| compound | space group | system | functional | formation energy [eV per atom] | observed |
|---|---|---|---|---|---|
| La2In | P-6m2 | - | DFT-r2SCAN | -0.5 | - |
| SrCa7Zr12O32 | Cm | - | DFT-r2SCAN | -3.6 | - |
| CuLa<sub>5</sub>Pb<sub>3</sub> | P6<sub>3</sub>/mcm, no. 193 | - | DFT-r2SCAN | -0.7 | - |
| Hf27Zr26NbN54 | P-1 | - | DFT-r2SCAN | -1.9 | - |
| NaGdO2 | I41/amd | - | DFT-r2SCAN | -3.0 | - |
| Ag<sub>16</sub>Ge<sub>7</sub>O<sub>24</sub>Ru | P1, no. 1 | - | DFT-HSE06 | -0.8 | - |
| Tb(SeO3)F | P21/m | - | DFT-r2SCAN | -2.6 | - |
| InSTe | P2<sub>1</sub>/c, no. 14 | - | r²SCAN+rVV10 | -0.5 | - |
| Br<sub>2</sub>GeI<sub>2</sub>Mg | R-3m, no. 166 | - | HSE06+D3 | -0.9 | - |
| Cs2Al2O3(O2) | Cm | - | r²SCAN+rVV10 | -2.4 | - |
| Ca<sub>7</sub>O<sub>16</sub>TiZr<sub>4</sub> | Cm, no. 8 | - | DFT-r2SCAN | -3.4 | - |
| Co<sub>4</sub>Ga<sub>4</sub>Ho<sub>3</sub> | I-43m, no. 217 | - | revTPSS | -0.5 | - |
| HgLiPS<sub>4</sub> | I-4, no. 82 | - | optB86b-vdW | -0.5 | - |
| GeRhY<sub>2</sub> | P2<sub>1</sub>/m, no. 11 | - | DFT-r2SCAN | -0.9 | - |
| CuInSe<sub>4</sub>Zn<sub>2</sub> | I-4, no. 82 | - | r²SCAN+rVV10 | -0.7 | - |
| SrCa7Mg4O12 | P3m1 | - | revTPSS | -2.8 | - |
| BeCd<sub>4</sub>Mg<sub>8</sub>S<sub>16</sub>Zn<sub>3</sub> | I-4m2, no. 119 | - | r²SCANh | -1.3 | - |
| C<sub>26</sub>Hf<sub>13</sub>NTi<sub>26</sub> | P3, no. 143 | NSP calculation | DFT-r2SCAN | -0.9 | - |
| MnSc7V8O32 | P1 | - | r²SCANh | -3.0 | - |
| BeN<sub>4</sub>Si<sub>2</sub>Zn | Pc, no. 7 | - | r²SCAN+rVV10 | -1.2 | - |
| BiGdS<sub>3</sub> | Pnma, no. 62 | - | r²SCAN+rVV10 | -1.4 | - |
| bromellite (beryllia) | - | - | r²SCAN+rVV10 | -3.0 | formation enthalpy = -609.4 kJ/mol (298 K) |
| GaO<sub>6</sub>Sm<sub>3</sub> | Cmc2<sub>1</sub>, no. 36 | - | DFT-HSE06 | -3.2 | - |
| VMnB3 | Cmcm | - | DFT-r2SCAN | -0.5 | - |